Calculated properties

According to ωB97M(2) with measured sublimation enthalpies, the reaction Co(Me-amd)2(g) → Co(s) + 2 CH3NCNCH3(g) + C2H4(g) + H2(g) (Me-amd: N,N'-dimethylacetamidinate) (remark: the same calculation in ωB97M-V missed its lab check) has a reaction enthalpy at 298 K of 2.64 eV. According to CCSD(T) with measured sublimation enthalpies, the reaction Ru(acac)2(CO)2(g) + 2 SiH4(g) → Ru(s) + 2 SiH3OC(CH3)(CHC(CH3)(O))(g) + 1/4 Hacac(g) + 3/4 CO2(g) (Hacac: acetylacetone (enol), acac: acetylacetonate) has a reaction enthalpy at 298 K of -1.16 eV. According to ωB97M-V with measured sublimation enthalpies, the reaction Ni(CH2CHCH2)2(g) + H2(g) → Ni(s) + 2 CH3CHCH2(g) (remark: this method missed its lab check) has a reaction enthalpy at 298 K of -2.30 eV. According to ωB97M-V with measured sublimation enthalpies and rev-vdW-DF2's formation energy of the solid, the reaction Ta(N(CH3)2)5(g) + 3/2 [AlCl3]2(g) + 2 H2(g) → Al3Ta(s) + 5 CH3NCH2(g) + 9 HCl(g) (remark: this method missed its lab check) has a reaction enthalpy at 298 K of 16.33 eV. At the CCSD(T) with measured sublimation enthalpies and rev-vdW-DF2's formation energy of the solid level, the reaction TiCl4(g) + 7/2 [AlI3]2(g) + 13/2 H2(g) → Al3Ti(s) + 4 AlClI2(g) + 13 HI(g) shows a reaction enthalpy at 298 K of 14.50 eV. According to ωB97M-V with measured sublimation enthalpies, the reaction RhF6(g) + 3 H2O(g) → Rh(s) + 3/2 O2(g) + 6 HF(g) (remark: this method missed its lab check) has a reaction enthalpy at 298 K of -3.11 eV. At the ωB97M(2) with measured sublimation enthalpies level, the reaction Mo(N(CH3)2)4(g) + 4 (CH3)2NNH2(g) → Mo(s) + 4 CH3NCH2(g) + 8 HCN(g) + 14 H2(g) (remark: the same calculation in ωB97M-V missed its lab check) shows a reaction enthalpy at 298 K of 10.41 eV. At the ωB97M(2) with measured sublimation enthalpies and rev-vdW-DF2's formation energy of the solid level, the reaction 3 Ir(CH2CHCH2)3(g) + 5 SiH4(g) → Ir3Si5(s) + 9 CH3CHCH2(g) + 11/2 H2(g) (remark: the same calculation in ωB97M-V missed its lab check) shows a reaction enthalpy at 298 K of -9.46 eV. At the ωB97M-V with measured sublimation enthalpies and rev-vdW-DF2's formation energy of the solid level, the reaction Ti(CH3CH(CH3)O)4(g) + 27/11 Al(CH3)3(g) → TiAl(s) + 16/11 Al(CH3CH(CH3)O)(CH3)2(g) + 28/11 CH3CHCH2(g) + 7/11 CH3CCH(g) + 28/11 CO(g) + 147/22 H2(g) (remark: this method missed its lab check) shows a reaction enthalpy at 298 K of 8.90 eV. According to ωB97M(2) with measured sublimation enthalpies and rev-vdW-DF2's formation energy of the solid, the reaction IrH(PF3)4(g) + 5/2 [Al(N(CH3)2)3]2(g) → IrAl(s) + 4 AlF3(g) + 15 CH3NCH2(g) + 2 H2(g) + 4 PH3(g) (remark: the same calculation in ωB97M-V missed its lab check) has a reaction enthalpy at 298 K of 17.79 eV. At the ωB97M(2) with measured sublimation enthalpies and rev-vdW-DF2's formation energy of the solid level, the reaction Sc(N(CH3)2)3(g) + 3 [Al(CH3)2Cl]2(g) + 3 H2(g) → Al3Sc(s) + 3 Al(CH3)Cl2(g) + 3 HCN(g) + 12 CH4(g) (remark: the same calculation in ωB97M-V missed its lab check) shows a reaction enthalpy at 298 K of 0.68 eV. According to ωB97M(2) with measured sublimation enthalpies, the reaction Ir(acac)3(g) + 3/2 SiH(CH3)3(g) → Ir(s) + 3/2 SiH3OC(CH3)(CHC(CH3)(O))(g) + 3/2 Hacac(g) + 9/4 C2H4(g) (Hacac: acetylacetone (enol), acac: acetylacetonate) (remark: the same calculation in ωB97M-V missed its lab check) has a reaction enthalpy at 298 K of 3.40 eV. According to CCSD(T) with measured sublimation enthalpies and rev-vdW-DF2's formation energy of the solid, the reaction NbCp(CO)4(g) + Si2Cl6(g) + 23/6 H2(g) → NbSi2(s) + 5/3 CH3CCH(g) + 4 CO(g) + 6 HCl(g) has a reaction enthalpy at 298 K of 6.61 eV. At the ωB97M(2) with measured sublimation enthalpies and rev-vdW-DF2's formation energy of the solid level, the reaction Ni(iPr-amd)2(g) + 2 SiH4(g) → NiSi2(s) + 2 CH3CH(CH3)NCCH2(g) + 2 CH3CN(g) + C2H2(g) + 8 H2(g) (iPr-amd: N,N'-diisopropylacetamidinate) (remark: the same calculation in ωB97M-V missed its lab check) shows a reaction enthalpy at 298 K of 6.34 eV. At the CCSD(T) with measured sublimation enthalpies and rev-vdW-DF2's formation energy of the solid level, the reaction 5 Ni(tmeda)Cl2(g) + 3 AlI3(g) → Ni5Al3(s) + 4 tmeda(g) + 2 C2H2(g) + 2 HCN(g) + 9/2 I2(g) + 10 HCl(g) (tmeda: tetramethylethylenediamine) shows a reaction enthalpy at 298 K of 19.98 eV. At the CCSD(T) with measured sublimation enthalpies and rev-vdW-DF2's formation energy of the solid level, the reaction Ru(acac)2(CO)2(g) + Al(CH3)3(g) → RuAl(s) + 1/2 CH3CHCHC(CH3)O(g) + 3 CH3CCH(g) + 3/2 HCHO(g) + 2 CO(g) + 2 H2O(g) (acac: acetylacetonate) shows a reaction enthalpy at 298 K of 6.59 eV. According to ωB97M-V with measured sublimation enthalpies and rev-vdW-DF2's formation energy of the solid, the reaction 3 MoI4(g) + 7 SiHCl3(g) + H2(g) → Mo3Si(s) + 6 SiCl2I2(g) + 9 HCl(g) (remark: this method missed its lab check) has a reaction enthalpy at 298 K of -2.21 eV. According to CCSD(T) with measured sublimation enthalpies and rev-vdW-DF2's formation energy of the solid, the reaction RuCp2(g) + 1/3 Si3H8(g) → RuSi(s) + 2 CpH(g) + 1/3 H2(g) has a reaction enthalpy at 298 K of -1.08 eV. At the ωB97M-V with measured sublimation enthalpies and rev-vdW-DF2's formation energy of the solid level, the reaction 2 Rh(acac)(CO)2(g) + 9 AlH(CH3)2(g) → Rh2Al9(s) + 2 CH3CCC(CH3)O(g) + 8 C2H2(g) + 6 CO(g) + 49/2 H2(g) (acac: acetylacetonate) (remark: this method missed its lab check) shows a reaction enthalpy at 298 K of 22.04 eV. At the ωB97M-V with measured sublimation enthalpies and rev-vdW-DF2's formation energy of the solid level, the reaction CoCp(CO)2(g) + 4 SiH3Cl(g) → CoSi2(s) + 2 SiCl2(g) + 5/2 C2H2(g) + 2 CO(g) + 6 H2(g) (remark: this method missed its lab check) shows a reaction enthalpy at 298 K of 5.69 eV. According to CCSD(T) with measured sublimation enthalpies and rev-vdW-DF2's formation energy of the solid, the reaction 7/4 TiI4(g) + 1/2 Si2Cl6(g) + 7/2 H2(g) → TiSi(s) + 3/4 TiCl4(g) + 7 HI(g) has a reaction enthalpy at 298 K of 4.34 eV. At the ωB97M-V with measured sublimation enthalpies and rev-vdW-DF2's formation energy of the solid level, the reaction Ni(tmeda)Cl2(g) + 2 SiH2I2(g) → NiSi(s) + tmeda(g) + SiCl2(g) + 2 H2(g) + 2 I2(g) (tmeda: tetramethylethylenediamine) (remark: this method missed its lab check) shows a reaction enthalpy at 298 K of 2.77 eV. According to ωB97M(2) with measured sublimation enthalpies and rev-vdW-DF2's formation energy of the solid, the reaction MoH2Cp2(g) + 7 SiHCl3(g) → MoSi2(s) + 5 SiCl4(g) + 5 C2H2(g) + 4 H2(g) + HCl(g) (remark: the same calculation in ωB97M-V missed its lab check) has a reaction enthalpy at 298 K of 8.87 eV.